DFT results

We ran DFT (r2SCAN) on a recoiling Ge atom in SiGe in F-43m (bonded to 4 Si, 144-atom cell at 0 K, kicked about 3° off [110], 33° from pointing at a bonded neighbour, on a line that passes 0.2 Å from the Ge atom 3.9 Å ahead, one trajectory after a recoil of 27.1 eV) (remark: not checked against measurements) and found that its highest potential energy of any trajectory frame, referenced to the ideal crystal is 21.29 eV.
When the Si primary knock-on atom (PKA) in Si in Fd-3m (struck atom bonded to 4 Si, 17.2 eV transferred, single event, 144 atoms per cell, 0 K, initial momentum along [1 -0.62 0.12], 43° off the direction to a bonded atom, Si lying 3.7 Å downrange at a lateral offset of 1.0 Å) is calculated with DFT (r2SCAN) (remark: not checked against measurements), the highest potential energy of any trajectory frame, referenced to the ideal crystal is 14.95 eV.